Relaxed structures from a DFT study of Cd on Ga's site at the Ga core of the 90° Shockley partial in GaAs (F-43m)

They can include metastable forms and reference structures, such as a clean host or a free molecule. Learned potentials proposed many of the starting structures, and made any amorphous part.

The defect in the dipole's cell (As288CdGa287, charge -1, net moment 2 μB), relaxed in r2SCAN:
576
Lattice="19.6274 -19.6999 0.0151 21.968 19.6999 -0.0305 0 0 16.0337" pbc="T T T"
As 20.446 -16.83 0.042
Ga 22.731 -16 0.035
As 15.679 -13.547 0.032
As 22.625 -13.542 0.021
Ga 17.996 -12.723 0.029
Ga 24.902 -12.679 0.008
As 10.979 -10.269 0.034
As 17.965 -10.259 0.018
Ga 13.311 -9.436 0.013
Ga 20.282 -9.441 0.01
As 20.316 -6.98 0.003
Ga 15.693 -6.165 0.005
Ga 29.484 -6.214 -0.003
Ga 8.605 -6.124 0.029
As 36.21 -3.753 0.014
As 8.523 -3.663 0.03
As 15.822 -3.701 0
Ga 3.832 -2.87 0.039
As 18.515 -0.428 -0.006
As 38.216 -0.432 0.012
Ga 35.876 0.343 0.021
Ga 8.086 0.403 0.044
Ga 14.361 0.663 0.018
As 35.445 2.807 0.029
As 7.644 2.877 -0.007
Ga 37.751 3.689 0.021
As 30.604 6.091 0.02
As 16.686 6.188 -0.01
As 23.58 6.164 -0.01
Ga 32.945 6.937 0.014
Ga 18.993 6.994 -0.013
Ga 25.918 6.971 -0.005
As 19.014 9.442 -0.003
As 25.95 9.434 0
Ga 14.429 10.234 0.01
Ga 21.318 10.265 -0.005
Ga 28.278 10.254 0.012
As 14.399 12.666 0.044
As 21.284 12.717 0.001
As 28.255 12.722 0.004
Ga 16.678 13.509 -0.002
Ga 23.589 13.54 0.001
As 23.494 15.994 0.004
Ga 18.843 16.81 0.005
Ga 31.812 -3.002 0.126
As 3.508 -0.416 0.114
Ga 1.164 0.414 0.069
Ga 30.606 3.599 0.051
As 32.294 -0.652 0.506
Cd 11.131 0.597 1.749
As 12.195 -3.594 1.874
As 28.733 -0.475 1.908
As 34.672 -0.517 1.949
Ga 24.324 0.426 1.914
As 16.986 -16.83 2.045
Ga 19.285 -15.998 2.042
As 19.171 -13.542 2.029
As 26.049 -13.504 1.996
Ga 14.468 -12.766 2.036
Ga 21.472 -12.721 2.021
As 14.463 -10.279 2.024
As 21.434 -10.265 2.011
As 28.301 -10.234 1.984
Ga 30.614 -9.487 1.991
Ga 9.815 -9.411 2.041
Ga 16.794 -9.448 2.023
Ga 23.733 -9.434 2.006
As 30.607 -7.067 1.987
As 16.833 -6.976 2.022
As 23.758 -6.982 1.997
As 9.82 -6.918 2.032
Ga 19.169 -6.161 2.007
Ga 26.062 -6.168 1.987
Ga 12.164 -6.079 1.963
As 5.052 -3.667 2.049
As 19.295 -3.698 2.006
As 26.149 -3.716 1.977
Ga 14.612 -2.872 1.965
Ga 21.634 -2.86 1.986
Ga 28.457 -2.931 1.975
Ga 35.107 -2.912 2.031
As 15.054 -0.418 2.044
As 21.961 -0.412 1.97
Ga 17.422 0.428 1.991
Ga 39.295 0.413 2.022
As 4.256 2.869 2.021
As 17.681 2.877 1.99
As 24.633 2.872 1.97
As 10.891 3.132 1.964
Ga 34.172 3.536 2.033
Ga 20.006 3.707 1.986
Ga 27.018 3.656 1.977
Ga 6.506 3.754 1.98
Ga 13.17 3.831 2.033
As 34.102 6.049 2.013
As 27.089 6.129 1.991
As 13.271 6.249 1.994
As 20.115 6.161 1.994
Ga 29.442 6.929 2.031
Ga 8.694 7.041 1.953
Ga 15.57 7.008 2.004
Ga 22.433 6.99 1.994
As 15.58 9.438 2.011
As 22.471 9.447 2.001
As 29.461 9.418 2.016
Ga 17.869 10.264 2.003
Ga 24.79 10.27 2.003
As 17.828 12.707 2.008
As 24.77 12.732 2.008
Ga 20.117 13.533 2.005
Ga 27.09 13.568 2.013
As 20.01 15.981 2.005
Ga 22.292 16.814 2.003
As 21.993 19.271 2.014
Ga 32.888 -6.253 2.084
Ga 7.376 -2.787 2.079
Ga 4.723 0.427 2.083
As 31.714 2.741 2.095
As 32.86 -3.831 2.152
As 7.139 -0.321 2.197
Ga 31.018 0.349 2.292
Ga 27.638 0.389 3.888
Ga 35.823 0.381 3.947
As 20.447 -16.831 4.044
Ga 22.734 -16.001 4.041
As 15.682 -13.553 4.035
As 22.62 -13.548 4.026
Ga 17.998 -12.728 4.03
Ga 24.907 -12.72 4.015
As 10.979 -10.279 4.038
As 17.969 -10.266 4.021
As 24.861 -10.274 4.007
Ga 27.151 -9.461 3.994
Ga 13.301 -9.41 4.019
Ga 20.284 -9.446 4.014
As 20.319 -6.987 4.006
As 27.15 -7.032 3.991
As 13.315 -6.919 4
Ga 29.463 -6.32 3.988
Ga 22.63 -6.155 3.998
Ga 15.665 -6.121 4.018
Ga 8.668 -6.031 4.047
As 29.459 -3.911 3.962
As 22.745 -3.7 3.987
As 36.229 -3.74 4.038
As 15.753 -3.644 4.017
Ga 3.798 -2.877 4.037
Ga 11.173 -2.854 3.989
Ga 18.137 -2.857 3.999
Ga 25.061 -2.874 3.976
As 11.787 -0.487 3.952
As 3.488 -0.419 4.027
As 18.462 -0.407 4.031
As 25.33 -0.423 3.957
As 38.19 -0.43 4.017
Ga 1.155 0.414 4.025
Ga 20.832 0.426 3.982
As 28.15 2.816 4.003
As 35.439 2.833 4.031
As 14.274 2.886 3.986
As 21.136 2.875 3.984
As 7.572 3.007 4.023
Ga 16.575 3.702 4.005
Ga 23.481 3.702 3.976
Ga 37.755 3.686 4.012
Ga 9.814 3.906 3.998
As 16.675 6.153 4.005
As 23.59 6.163 3.99
As 9.823 6.313 3.979
Ga 32.944 6.924 4.019
Ga 12.131 7.04 4
Ga 18.978 6.979 4.001
Ga 25.928 6.978 3.992
As 19.006 9.43 4.005
As 25.968 9.448 4.002
As 12.131 9.462 3.997
Ga 14.438 10.226 4.021
Ga 21.308 10.259 4.006
Ga 28.301 10.285 4.014
As 14.419 12.649 4.048
As 21.273 12.712 4.01
As 28.304 12.769 4.013
Ga 16.686 13.519 4.019
Ga 23.576 13.534 4.008
As 23.469 15.987 4.009
Ga 18.86 16.818 4.014
As 8.692 -3.525 4.061
Ga 14.026 0.434 4.109
Ga 30.586 3.588 4.092
As 30.597 6.08 4.057
Ga 31.683 -3.038 4.157
Ga 8.115 0.625 4.33
As 31.172 -0.634 4.608
Ga 10.305 0.606 5.476
As 28.883 -0.625 5.722
Ga 28.427 -3.021 5.948
As 10.927 2.954 5.932
Ga 19.273 -16.006 6.048
As 19.163 -13.548 6.037
As 26.037 -13.496 6.039
Ga 14.508 -12.722 6.037
Ga 21.466 -12.727 6.03
As 14.483 -10.251 6.02
As 21.427 -10.27 6.02
As 28.295 -10.221 6.01
Ga 30.606 -9.463 6.017
Ga 9.816 -9.419 6.044
Ga 16.809 -9.435 6.021
Ga 23.726 -9.441 6.008
As 16.845 -6.97 6.007
As 23.748 -6.991 6.002
As 30.6 -7.041 6.017
As 9.825 -6.928 6.047
Ga 19.176 -6.156 6.005
Ga 26.052 -6.191 5.995
Ga 12.176 -6.106 6.045
As 5.003 -3.707 6.036
As 19.299 -3.697 5.99
As 26.12 -3.747 5.984
Ga 21.635 -2.863 5.989
Ga 35.073 -2.902 6.03
Ga 7.303 -2.82 6.041
As 21.948 -0.414 5.981
As 34.811 -0.445 5.99
Ga 24.273 0.438 5.967
Ga 39.312 0.413 6.016
As 4.228 2.874 6.04
As 17.695 2.87 6.003
As 24.612 2.881 5.988
Ga 13.211 3.747 5.996
Ga 20.013 3.699 5.992
Ga 26.981 3.688 5.979
Ga 34.25 3.669 6.049
Ga 6.483 3.762 6.043
As 34.155 6.137 6.026
As 13.253 6.188 5.989
As 20.121 6.156 6.001
As 27.076 6.151 6.003
Ga 15.551 6.985 6.01
Ga 22.436 6.98 5.997
Ga 29.427 6.952 6.038
Ga 8.685 7.053 5.994
As 15.572 9.423 6.024
As 22.468 9.436 6.006
As 29.455 9.432 6.024
Ga 17.865 10.25 6.01
Ga 24.786 10.253 6.007
As 17.832 12.694 6.016
As 24.753 12.711 6.01
Ga 20.117 13.537 6.016
Ga 27.068 13.538 6.011
As 20.017 15.987 6.02
Ga 22.299 16.822 6.018
As 22.034 19.283 6.018
As 16.97 -16.833 6.054
Ga 32.898 -6.262 6.062
As 32.859 -3.841 6.112
As 12.234 -3.631 6.059
Ga 14.628 -2.798 6.058
As 6.766 -0.404 6.107
Ga 4.484 0.41 6.08
Ga 17.338 0.425 6.067
As 31.911 2.818 6.103
As 14.965 -0.343 6.202
Ga 32.509 0.417 6.343
As 10.16 -0.401 7.733
Ga 27.885 0.405 7.841
Ga 10.808 -2.793 7.938
As 25.48 -0.417 7.902
As 15.68 -13.55 8.047
As 22.616 -13.541 8.038
Ga 17.996 -12.725 8.043
Ga 24.891 -12.675 8.026
As 17.966 -10.261 8.029
As 24.864 -10.234 8.018
Ga 13.316 -9.45 8.035
Ga 20.282 -9.441 8.023
Ga 27.16 -9.418 8.009
As 13.361 -6.979 8.016
As 20.317 -6.979 8.013
As 27.176 -6.983 8.007
Ga 15.7 -6.157 8.019
Ga 22.632 -6.151 8.007
Ga 29.483 -6.212 8.014
Ga 8.593 -6.133 8.048
As 29.521 -3.776 7.992
As 36.212 -3.752 8.031
As 15.83 -3.697 8.006
As 22.752 -3.691 7.994
Ga 18.186 -2.874 8.006
Ga 25.073 -2.857 7.982
As 18.548 -0.429 7.998
As 38.225 -0.431 8.027
Ga 35.882 0.342 8.036
Ga 20.86 0.428 7.984
As 28.187 2.847 7.957
As 35.446 2.806 8.045
As 7.624 2.885 8.02
As 21.141 2.876 7.998
As 14.363 3.011 8.005
Ga 23.477 3.709 7.995
Ga 37.752 3.687 8.036
Ga 9.861 3.791 7.951
Ga 16.642 3.77 8.005
As 30.603 6.089 8.037
As 9.831 6.225 7.972
As 16.71 6.202 8.011
As 23.582 6.164 8.006
Ga 32.944 6.934 8.032
Ga 12.128 7.005 7.989
Ga 19.005 7.009 8.006
Ga 25.917 6.969 8.011
As 12.13 9.43 7.993
As 25.947 9.431 8.017
As 19.021 9.452 8.015
Ga 14.427 10.233 8.028
Ga 28.275 10.249 8.03
Ga 21.322 10.27 8.012
As 21.283 12.72 8.019
As 28.246 12.714 8.023
Ga 16.678 13.51 8.015
Ga 23.586 13.539 8.018
As 23.482 15.992 8.022
Ga 18.844 16.811 8.021
As 20.431 -16.833 8.058
Ga 22.712 -15.998 8.051
As 10.981 -10.273 8.052
As 8.501 -3.674 8.054
Ga 31.812 -3.001 8.143
Ga 3.816 -2.874 8.056
As 3.477 -0.422 8.126
Ga 1.145 0.411 8.083
Ga 7.876 0.401 8.113
Ga 30.605 3.599 8.067
As 14.398 12.666 8.062
Ga 13.879 0.63 8.258
As 32.296 -0.651 8.524
Ga 11.648 0.623 9.326
As 12.243 -3.586 9.88
As 28.728 -0.473 9.924
Ga 24.337 0.427 9.926
As 10.968 2.943 9.928
As 19.167 -13.542 10.047
As 26.038 -13.497 10.012
Ga 21.467 -12.719 10.04
As 14.469 -10.29 10.042
As 21.43 -10.262 10.028
As 28.298 -10.237 10
Ga 16.799 -9.455 10.037
Ga 30.61 -9.486 10.007
Ga 23.728 -9.43 10.024
As 30.605 -7.066 10.005
As 16.843 -6.984 10.031
As 23.755 -6.977 10.014
As 9.83 -6.912 10.045
Ga 19.175 -6.164 10.022
Ga 26.056 -6.158 10.005
Ga 12.178 -6.073 9.972
As 19.306 -3.702 10.016
As 26.145 -3.708 9.994
Ga 21.642 -2.859 10
Ga 28.454 -2.928 9.991
Ga 35.108 -2.912 10.048
Ga 14.677 -2.819 9.982
As 34.677 -0.517 9.965
As 15.222 -0.405 10.024
As 21.983 -0.412 9.975
Ga 17.505 0.421 10.013
Ga 39.296 0.411 10.044
As 4.233 2.87 10.038
As 17.719 2.877 10.004
As 24.637 2.874 9.988
Ga 20.024 3.711 10.006
Ga 27.02 3.658 9.994
Ga 6.478 3.763 9.99
Ga 13.204 3.841 9.97
As 34.103 6.046 10.031
As 27.091 6.131 10.008
As 20.127 6.164 10.01
As 13.268 6.255 10.009
Ga 29.444 6.931 10.048
Ga 8.69 7.035 9.964
Ga 15.572 7.007 10.012
Ga 22.439 6.992 10.012
As 15.579 9.438 10.027
As 22.472 9.447 10.018
As 29.464 9.421 10.032
Ga 17.868 10.265 10.019
Ga 24.79 10.268 10.021
As 17.827 12.708 10.025
As 24.763 12.727 10.025
Ga 20.116 13.534 10.023
Ga 27.081 13.559 10.032
As 20.008 15.981 10.024
Ga 22.288 16.814 10.023
As 21.994 19.272 10.042
As 16.983 -16.832 10.065
Ga 19.28 -15.998 10.062
Ga 14.471 -12.774 10.054
Ga 9.819 -9.407 10.057
Ga 32.888 -6.253 10.101
As 5.029 -3.68 10.066
Ga 7.345 -2.804 10.101
Ga 4.644 0.422 10.118
As 31.712 2.741 10.112
Ga 34.172 3.534 10.05
As 32.86 -3.831 10.169
As 7.012 -0.351 10.246
Ga 31.014 0.349 10.307
As 11.788 -0.371 11.626
Ga 11.196 -2.765 11.935
Ga 27.638 0.391 11.908
Ga 9.836 3.832 11.941
As 22.615 -13.546 12.045
Ga 17.998 -12.728 12.05
Ga 24.901 -12.717 12.032
As 17.969 -10.267 12.04
As 24.858 -10.27 12.024
Ga 27.147 -9.455 12.004
Ga 13.305 -9.416 12.032
Ga 20.284 -9.446 12.034
As 20.319 -6.987 12.025
As 27.147 -7.028 12.005
As 13.327 -6.926 12.004
Ga 29.461 -6.319 12.005
Ga 22.63 -6.153 12.017
Ga 15.681 -6.14 12.028
As 29.457 -3.91 11.978
As 15.788 -3.67 12.018
As 22.746 -3.697 12.007
Ga 18.167 -2.866 12.017
Ga 25.06 -2.869 11.997
As 18.56 -0.422 12.031
As 25.329 -0.419 11.979
As 38.19 -0.43 12.039
Ga 14.067 0.427 11.979
Ga 20.897 0.427 12.007
Ga 35.824 0.38 11.966
As 28.15 2.817 12.021
As 35.439 2.832 12.05
As 14.291 2.888 11.953
As 21.152 2.879 12.007
As 7.564 3.005 12.014
Ga 16.586 3.705 11.996
Ga 23.492 3.706 11.999
Ga 37.755 3.685 12.033
As 16.68 6.155 12.014
As 23.597 6.167 12.009
As 9.836 6.259 11.956
Ga 32.945 6.924 12.035
Ga 12.127 7.04 12.005
Ga 18.982 6.981 12.012
Ga 25.933 6.983 12.01
As 19.007 9.431 12.02
As 12.126 9.46 12.013
As 25.973 9.453 12.019
Ga 14.435 10.223 12.035
Ga 21.309 10.26 12.022
Ga 28.306 10.291 12.03
As 21.272 12.712 12.027
As 28.312 12.778 12.027
Ga 16.684 13.518 12.037
Ga 23.575 13.533 12.027
As 23.465 15.986 12.029
Ga 18.859 16.818 12.033
As 20.442 -16.831 12.067
Ga 22.729 -15.999 12.061
As 15.683 -13.555 12.056
As 10.981 -10.279 12.054
Ga 8.678 -6.015 12.055
As 36.228 -3.741 12.057
As 8.711 -3.503 12.061
Ga 3.793 -2.88 12.061
As 3.475 -0.422 12.086
Ga 1.147 0.413 12.065
Ga 30.586 3.588 12.11
As 30.598 6.081 12.075
As 14.417 12.646 12.065
Ga 31.682 -3.037 12.173
Ga 8.068 0.616 12.289
As 31.171 -0.633 12.624
Ga 10.326 0.644 13.25
As 28.883 -0.625 13.74
As 10.908 2.956 13.928
Ga 13.181 3.746 13.921
As 26.043 -13.497 14.048
As 21.427 -10.269 14.04
As 14.482 -10.249 14.038
As 28.299 -10.23 14.007
Ga 30.607 -9.465 14.033
Ga 16.81 -9.438 14.041
Ga 23.726 -9.441 14.027
As 16.847 -6.975 14.029
As 23.748 -6.991 14.022
As 30.6 -7.042 14.033
Ga 19.178 -6.161 14.028
Ga 26.052 -6.191 14.013
Ga 12.179 -6.091 14.026
As 19.305 -3.702 14.018
As 26.12 -3.747 14.003
As 12.238 -3.605 14.015
Ga 28.426 -3.021 13.965
Ga 21.642 -2.863 14.014
Ga 35.072 -2.903 14.048
Ga 7.327 -2.818 14.047
As 15.056 -0.419 14.035
As 21.964 -0.415 14.022
As 34.809 -0.446 14.007
Ga 17.435 0.428 14.023
Ga 24.285 0.439 14
Ga 39.308 0.414 14.041
As 17.688 2.877 14.011
As 24.617 2.883 14.011
Ga 20.016 3.703 14.01
Ga 26.985 3.691 14
As 34.155 6.138 14.043
As 13.25 6.186 13.996
As 20.12 6.159 14.015
As 27.079 6.154 14.022
Ga 8.693 7.042 13.969
Ga 15.548 6.983 14.013
Ga 22.439 6.982 14.014
As 15.57 9.42 14.039
As 22.47 9.438 14.022
As 29.458 9.437 14.041
Ga 17.864 10.248 14.025
Ga 24.789 10.257 14.024
As 17.831 12.691 14.034
As 24.759 12.715 14.027
Ga 20.117 13.535 14.034
Ga 27.076 13.544 14.025
As 20.017 15.986 14.039
Ga 22.299 16.821 14.039
As 16.972 -16.832 14.075
Ga 19.275 -16.004 14.071
As 19.163 -13.546 14.058
Ga 14.507 -12.72 14.056
Ga 21.466 -12.727 14.051
Ga 9.819 -9.412 14.057
As 9.83 -6.917 14.056
Ga 32.897 -6.263 14.078
As 32.857 -3.842 14.129
As 5.019 -3.7 14.05
Ga 14.645 -2.877 14.052
As 6.831 -0.398 14.147
Ga 4.531 0.419 14.114
As 31.911 2.819 14.12
As 4.245 2.878 14.053
Ga 34.249 3.669 14.067
Ga 6.502 3.763 14.05
Ga 29.43 6.956 14.055
As 22.028 19.282 14.051
Ga 32.508 0.417 14.358
As 10.456 -0.385 15.531
Ga 10.832 -2.786 15.91
As 25.485 -0.42 15.931
Ga 27.889 0.405 15.862
Ga 9.845 3.846 15.947
As 24.869 -10.239 16.033
Ga 27.167 -9.43 16.016
As 13.346 -6.959 16.023
As 27.18 -6.993 16.019
Ga 22.633 -6.153 16.028
As 29.521 -3.778 16.008
As 22.753 -3.693 16.019
Ga 18.181 -2.878 16.027
Ga 25.076 -2.86 16.004
Ga 20.845 0.428 16.013
As 28.189 2.846 15.976
As 21.132 2.876 16.018
As 14.261 3.044 16.011
Ga 23.474 3.71 16.013
Ga 16.615 3.751 16.016
As 9.827 6.265 15.968
Ga 12.133 7.003 16.004
As 12.135 9.429 16.009
